Simulation summary

DFT (PBEsol) run on rubidium manganese bromide (Rb2MnBr4) (space group No. 139), same cell size and shape as Rb2MnCl4 finished: average nearest-neighbour interatomic distance = 2.710 Å, average distance from the Br site to its first coordination shell = 2.535 Å
DFT (PBEsol) run on francium copper chloride (Fr2CuCl5) (space group No. 123), under biaxial strain of +1.5% in the (001) plane finished: theoretical band gap = 0.00 eV
r2SCAN meta-GGA run on ZrPt2Ni (space group I4/mmm) finished: mean atomic volume = 15.3 Å³ per atom
rMS-RPBEl run on As2SSe2 (space group C2/m), at 0.5 GPa (remark: doubtful) finished: energy at which optical absorption first reaches 10 per micrometre = 1.197 eV
r2SCAN meta-GGA run on lithium gallium carbide (LiGaC) (space group No. 194) finished: CBM effective mass = 0.28 m₀
DFT (PBEsol) run on gadolinium nickel tin germanide (GdNiSn4Ge2) (space group No. 166) finished: density of states within about 0.2 eV of the Fermi energy = 0.470 states/eV per atom, degree of spin polarisation around E_F = -25.35 %, largest local magnetic moment (spin contribution) = 6.743 μB
PET-OMat-S (machine-learned potential) run on MgFePd6 intermetallic (space group No. 123) finished: incompressibility = 136 GPa
r2SCAN meta-GGA run on Ti5TeS3 (space group No. 8) finished: mean atomic volume = 17.5 Å³ per atom
r2SCAN meta-GGA run on ordered Zr3Mo0.5W0.5N6 (space group No. 8), +0.5% strain applied along the [010] axis finished: lattice parameter a = 10.91 Å, b lattice parameter = 8.632 Å, c lattice constant = 5.316 Å, theoretical density = 6.602 g/cc, average nearest-neighbour interatomic distance = 1.984 Å, shortest Mo nearest-neighbour distance = 1.831 Å
r2SCAN meta-GGA run on Mn2CoMg intermetallic (space group No. 216) (remark: not the ground state) finished: theoretical density = 5.600 g/cc, average nearest-neighbour interatomic distance = 2.649 Å, lattice parameter a = 6.118 Å, average Mg-site bond length (8 nearest neighbors) = 2.649 Å
DFT (PBEsol) run on Cs2GeCl3Br (space group I4mm) finished: lowest zone-center optical phonon frequency (negative if imaginary) = -70.55 cm⁻¹
rSCAN run on ordered Mg0.5Hg0.5Te (space group No. 31), -0.75% strain applied along the [010] axis finished: hole effective mass m_h* harmonically averaged over directions = 0.424 m₀, strain energy per atom = 0.240 meV/atom, uniaxial stress σ (positive in tension) = -0.289 GPa